{"formula": "Ir₄AgGa₃", "sg": "P4/mmm, #123", "xc": "LDA", "remark": "doubtful", "N(E) within ~0.2 eV of E_F [states/eV per atom]": 0.348}
{"formula": "CdAsP", "sg": "C2, #5", "xc": "BEEF-vdW", "N(E) within ~0.2 eV of E_F [states/eV per atom]": 0.310}
{"formula": "ordered In₀.₇₅Ga₀.₂₅Sb", "sg": "P4/mmm, #123", "xc": "PBEsol", "remark": "doubtful", "N(E) within ~0.2 eV of E_F [states/eV per atom]": 0.602}
{"formula": "Ag2Cu7", "sg": "Immm", "xc": "HSE06", "N(E) within ~0.2 eV of E_F [states/eV per atom]": 0.260}